Calculated properties

Formula & Symmetry & System & Functional & Mean G₀W₀ electron effective mass [m₀] \\
\hline
Bi2SeS2 & R-3m & start: r²SCAN, carriers: electrons & G0W0@r²SCAN, with spin-orbit coupling where it matters, averaged at 300 K, over all directions & 0.20 \\
Sr2Ti3O8 & C2/m & - & G0W0@r²SCAN, with spin-orbit coupling where it matters, averaged at 300 K, over all directions & 2.68 \\
AgIn2PSe2 & I-4m2 & - & G0W0@r²SCAN, with spin-orbit coupling where it matters, averaged at 300 K, over all directions & 0.0889 \\
Ag2ZnSiS4 & Pc & - & G0W0@r²SCAN, with spin-orbit coupling where it matters, averaged at 300 K, over all directions & 0.217 \\
Ag2ZnSnTe4 & I-4 & start: HSE06, carriers: electrons & G0W0@HSE06, with spin-orbit coupling where it matters, averaged at 300 K, over all directions & 0.104 \\
BaLa4Ti4O15 & P3c1 & - & G0W0@r²SCAN, with spin-orbit coupling where it matters, averaged at 300 K, over all directions & 3.071 \\
rock-salt PbTe & - & - & G0W0@r²SCAN, with spin-orbit coupling where it matters, averaged at 300 K, over all directions & 0.052 \\
BaSrZr2O6 & Cmmm & - & G0W0@r²SCAN, with spin-orbit coupling where it matters, averaged at 300 K, over all directions & 0.539 \\
Ba2La3Ti3NbO15 & P3c1 & - & G0W0@r²SCAN, with spin-orbit coupling where it matters, averaged at 300 K, over all directions & 2.969 \\
La10MgTi7O30 & P3 & - & G0W0@r²SCAN, with spin-orbit coupling where it matters, averaged at 300 K, over all directions & 3.375 \\